Calculated properties

[r2SCAN on HSE06 geometries] diamond cubic Si (Fd-3m), Tc on Si's site, charge +1, spin 1, about Td symmetry, nucleus: Si with 4 Si at 2.35 to 2.37 Å, 3.89 Å from the atom with the most spin, mean of 12 alike (remark: not fully relaxed): net spin on the atom (in its Voronoi cell) = 0.021 electrons